Calculated properties

* Ta4AlS8 [F-43m], Br substituting for S (3-fold site), 3.12% Br: DFT (PBEsol) near-Fermi-level density of states (DOS, window half-width ≈ 0.4 eV) 0.364 states/eV per atom
* Ru2Ir9Co [P4/mmm, no. 123], Ga(Co), 1 in every 4 substituted: r2SCAN meta-GGA near-Fermi-level density of states (DOS, window half-width ≈ 0.4 eV) 0.839 states/eV per atom, electron spin polarization in an energy window around E_F 0.13 %
* Ba6PtAu2Zn [R3, no. 146], Zn(Au)^× (next to 1 Zn), 30 atoms per supercell: DFT (PBEsol) near-Fermi-level density of states (DOS, window half-width ≈ 0.4 eV) 0.842 states/eV per atom
* L10 manganese aluminum, Ir(Mn), 1 in every 16 substituted: DFT (PBEsol) near-Fermi-level density of states (DOS, window half-width ≈ 0.4 eV) 0.606 states/eV per atom, electron spin polarization in an energy window around E_F -43.35 %, total spin moment per cell 33.77 μ_B, maximum local spin moment 2.357 μ_B
* Th3P4-type Np3As4 [I-43d]: r2SCAN meta-GGA near-Fermi-level density of states (DOS, window half-width ≈ 0.4 eV) 0.720 states/eV per atom, electron spin polarization in an energy window around E_F 71.80 %, maximum local spin moment 3.189 μ_B [experiment: ordered moment 1.74 μB (Th3P4 type, for Np)]
* NbMo3S3Se5 [Cm, no. 8], Te(Se) (site 3 of 5), 1 in every 10 substituted: rev-vdW-DF2 near-Fermi-level density of states (DOS, window half-width ≈ 0.4 eV) 0.348 states/eV per atom
* Sc4S [R-3m, no. 166], N(S), 1 in every 7 substituted: DFT (PBEsol) near-Fermi-level density of states (DOS, window half-width ≈ 0.4 eV) 1.320 states/eV per atom
* Sr2Rh3PdGe4 [P-4m2], neutral Ge vacancy (site 2 of 3), 30-atom cell: r2SCAN meta-GGA near-Fermi-level density of states (DOS, window half-width ≈ 0.4 eV) 0.591 states/eV per atom
* tantalum metal [Im-3m, no. 229], Hf(Ta), 1 in every 32 substituted: r2SCAN meta-GGA near-Fermi-level density of states (DOS, window half-width ≈ 0.4 eV) 1.273 states/eV per atom
* Ga3BNAs3 [P1, no. 1], H(i)^×, 32 atoms per supercell: DFT-LDA near-Fermi-level density of states (DOS, window half-width ≈ 0.4 eV) 0.117 states/eV per atom
* Ca5InGa2 [I4/mcm, no. 140], Zn(Ga), 12.5% Zn-doped: r2SCAN meta-GGA near-Fermi-level density of states (DOS, window half-width ≈ 0.4 eV) 0.737 states/eV per atom
* NbMoCN [P-6m2, no. 187], V(Mo)^×, 32 atoms per supercell: r2SCAN meta-GGA near-Fermi-level density of states (DOS, window half-width ≈ 0.4 eV) 0.405 states/eV per atom
* CaLaSe2 [I41/amd, no. 141]: optB88-vdW near-Fermi-level density of states (DOS, window half-width ≈ 0.4 eV) 0.344 states/eV per atom
* Mn4Pd5Ag [P4/mmm], Fe substituting for Mn (next to 1 Ag, 5 Mn and 8 Pd), 25% Fe: WC (remark: not the ground state) near-Fermi-level density of states (DOS, window half-width ≈ 0.4 eV) 0.623 states/eV per atom, electron spin polarization in an energy window around E_F -50.68 %, total spin moment per cell 16.82 μ_B, maximum local spin moment 3.956 μ_B
* Zr3TaTe8 [R-3m, no. 166], V(Te)^× (next to 3 Zr), 24 atoms per supercell: HSE06+D3(BJ) near-Fermi-level density of states (DOS, window half-width ≈ 0.4 eV) 0.429 states/eV per atom
* FeIr3 [Pm-3m, no. 221], Ga(Fe), 1 in every 8 substituted: DFT (PBEsol) (remark: doubtful: differences from other cells or methods may come from unequal k-meshes, smearings or other settings) near-Fermi-level density of states (DOS, window half-width ≈ 0.4 eV) 1.128 states/eV per atom, electron spin polarization in an energy window around E_F 15.50 %, total spin moment per cell 10.18 μ_B, maximum local spin moment 2.483 μ_B
* Mg6Pt5Au [P2/m, no. 10]: HSE06 hybrid DFT near-Fermi-level density of states (DOS, window half-width ≈ 0.4 eV) 0.194 states/eV per atom
* MgY2In9 [P4/mmm]: HSE12s near-Fermi-level density of states (DOS, window half-width ≈ 0.4 eV) 0.397 states/eV per atom
* Sr2CaPt7Al2 [C2/m, no. 12], Ge(Al), 1 in every 6 substituted: r2SCAN+SOC near-Fermi-level density of states (DOS, window half-width ≈ 0.4 eV) 0.375 states/eV per atom
* Ti2AlC MAX phase [P63/mmc, no. 194]: vdW-DF-cx near-Fermi-level density of states (DOS, window half-width ≈ 0.4 eV) 0.400 states/eV per atom
* Ti4Ir3 [P-1, no. 2], V(Ir)^× (site 2 of 3), 28 atoms per supercell: DFT-LDA near-Fermi-level density of states (DOS, window half-width ≈ 0.4 eV) 0.834 states/eV per atom
* Y4GaTeSe2 [P2/m], neutral Se-on-Ga antisite, 32-atom cell: r2SCAN meta-GGA near-Fermi-level density of states (DOS, window half-width ≈ 0.4 eV) 0.349 states/eV per atom
* Ta3HfO8 [Pmmm, no. 47]: r2SCAN meta-GGA near-Fermi-level density of states (DOS, window half-width ≈ 0.4 eV) 0.373 states/eV per atom
* Sc6GeS5 [C2/m], Se substituting for S (site 3 of 3), 1 in 20: r2SCAN+rVV10 near-Fermi-level density of states (DOS, window half-width ≈ 0.4 eV) 0.436 states/eV per atom